crystal & system & method & remark & result \\
\hline
Fd-3m ZrW2(100) on Pmn21 TaIrTe4(001) & - & r2SCAN+rVV10 & - & work of interfacial separation 1.84 J m-2; shortest nearest-neighbour distance across the interface 2.68 Å; work function of ZrW$_2$ minus that of TaIrTe$_4$ -0.93 eV \\
As in place of Si at the interface of PtSi(110) on Si(111) & 1.3×10¹⁴ per cm² & DFT-r2SCAN & a nearly equal site gives another shift; an idealized interface; this method failed its lab check & ΔE$_{seg}$ (bulk Si → interface) -0.46 eV; E(solute at interface) − E(solute in bulk PtSi) -1.10 eV; transfer energy from bulk Si to bulk PtSi 0.64 eV \\